DFT results

According to B3LYP-D4/C-PCM with 12 explicit outer waters, [WO$_2$F$_2$(OH)$_2$]²⁻ dissolved in water (geometry: octahedral, multiplicity: 1) (remark: a structure keeps a stray imaginary mode) has a mean bond length from W to F of 2.147 Å, a mean bond length from W to oxo of 1.750 Å, a mean bond length from W to hydroxide of 1.963 Å, a number of hydrogen bonds donated to the outer waters of 2 and a number of hydrogen bonds accepted from the outer waters of 9.